{"formula": "Pd2In3", "case": "(100) film, about 11 Å thick", "xc": "hybrid DFT (HSE06)", "computed band gap Eg [eV]": 0.0}
{"formula": "TaGeSb", "sg": "P4/nmm", "xc": "HISS+SOC", "computed band gap Eg [eV]": 0.0}
{"formula": "Ta2WCu", "case": "(110) film, about 9 Å thick, with Ag for the outermost Cu", "xc": "DFT (r2SCAN)", "computed band gap Eg [eV]": 0.0}
{"formula": "HgZn4SeTe4", "sg": "R3m", "case": "(11-20) surface, 4.3 Å film", "xc": "WC", "computed band gap Eg [eV]": 2.4}
{"formula": "Mn2Pt5Zn", "case": "(100) film, about 8 Å thick ({110} on the underlying cubic axes), with V for the outermost Mn", "xc": "DFT (PBEsol)", "computed band gap Eg [eV]": 0.0}
{"formula": "ordered Cs0.5K0.5AgF3", "sg": "I422", "xc": "WC", "computed band gap Eg [eV]": 0.0}
{"formula": "ordered Mg0.25Zn0.25Hg0.5Se0.25Te0.75", "sg": "Pmm2", "xc": "evGW0@PBEsol", "computed band gap Eg [eV]": 1.0}
{"formula": "Sr2Sb2Te", "sg": "I4/mmm", "case": "(101)-oriented surface, 12.5 Å film", "xc": "hybrid DFT (HSE06)", "computed band gap Eg [eV]": 0.3}
{"formula": "Ta4TiVO12", "sg": "Cm", "xc": "hybrid DFT (HSE06)", "computed band gap Eg [eV]": 0.0}
{"formula": "ordered Hf0.5Ti0.5Ag", "sg": "P4mm", "xc": "mTASK", "computed band gap Eg [eV]": 0.0}
{"formula": "Y4P3Bi", "sg": "Pm-3m", "xc": "N12-SX", "computed band gap Eg [eV]": 0.0}
{"formula": "LaRhPdSbAs", "sg": "P4/nmm", "case": "(100) surface, 4.5 Å film", "xc": "hybrid DFT (HSE06)", "computed band gap Eg [eV]": 0.0}
{"formula": "TiNbSb", "sg": "P4/nmm", "case": "(100) surface, 8.8 Å film", "xc": "hybrid DFT (HSE06)", "computed band gap Eg [eV]": 0.0}
{"formula": "Y6Ru5Ag", "case": "(001) film, about 7 Å thick ({110} on the underlying cubic axes)", "xc": "hybrid DFT (HSE06)", "computed band gap Eg [eV]": 0.0}
{"formula": "Cs2AgAuBr5Cl", "sg": "Fmm2", "xc": "DFT (PBEsol)", "computed band gap Eg [eV]": 0.4}
{"formula": "Pd5Se", "sg": "C2/m", "case": "(100)-oriented surface, 11.5 Å film", "xc": "hybrid DFT (HSE06)", "computed band gap Eg [eV]": 0.0}
{"formula": "NaAg2TlSe2", "sg": "P-3m1", "case": "(11-20)-oriented surface, 4.5 Å film", "xc": "HISS+SOC", "computed band gap Eg [eV]": 2.0}
{"formula": "Sr2HgGe", "sg": "Fm-3m", "case": "(110)-oriented surface, 8.2 Å film", "xc": "HSEsol+SOC", "computed band gap Eg [eV]": 0.0}
{"formula": "AlBN2", "sg": "P-4m2", "case": "(100)-oriented surface, 9.8 Å film", "xc": "HSE12s", "computed band gap Eg [eV]": 3.7}
{"formula": "Tl2VCl6", "sg": "Fm-3m", "xc": "DFT (r2SCAN)", "remark": "doubtful: the cell's symmetry or starting geometry may have kept it from a lower structure", "computed band gap Eg [eV]": 0.0}
{"formula": "TiCoAl", "sg": "I4mm", "case": "(100)-oriented surface, 7.0 Å film", "xc": "HISS", "computed band gap Eg [eV]": 0.0}
{"formula": "BiTeSe4", "sg": "P2/m", "case": "sheet, 1 layer", "xc": "optB86b-vdW", "computed band gap Eg [eV]": 0.0}
{"formula": "TiRu6Al5", "sg": "Cmmm", "case": "(010)-oriented surface, 19.0 Å film", "xc": "hybrid DFT (HSE06)", "computed band gap Eg [eV]": 0.0}
{"formula": "Pb2ScBiO6", "sg": "R-3", "xc": "DFT (PBEsol)", "remark": "doubtful", "computed band gap Eg [eV]": 1.3}
{"formula": "Hf2CrN3", "sg": "Immm", "case": "(001)-oriented surface, 13.8 Å film", "xc": "HSEsol", "computed band gap Eg [eV]": 0.0}
{"formula": "Cu2MoTe4", "sg": "P-42m", "xc": "PBEsol+DMFT", "computed band gap Eg [eV]": 0.2}
{"formula": "ordered Sn0.25Ge0.75", "sg": "Cmcm", "case": "(001)-oriented surface, 8.3 Å film, hydrogen-capped", "xc": "HISS", "computed band gap Eg [eV]": 1.7}
{"formula": "Ru2PtAg", "sg": "R3m", "case": "(11-20)-oriented surface, 6.8 Å film", "xc": "DFT (r2SCAN)", "computed band gap Eg [eV]": 0.0}
{"formula": "CoPdNi4", "sg": "P3m1", "case": "(11-20)-oriented surface, 7.6 Å film", "xc": "HSEsol", "computed band gap Eg [eV]": 0.0}
{"formula": "La4Ga2Al", "sg": "R-3m", "case": "(10-11)-oriented surface, 4.4 Å film", "xc": "DFT (r2SCAN)", "computed band gap Eg [eV]": 0.0}
{"formula": "Ba2TiMnSe6", "sg": "P-3m1", "xc": "DFT-LDA", "remark": "not the ground state", "computed band gap Eg [eV]": 0.0}
{"formula": "LaCuAlSi2", "sg": "I-4m2", "case": "(100)-oriented surface, 6.1 Å film", "xc": "DFT (r2SCAN)", "computed band gap Eg [eV]": 0.0}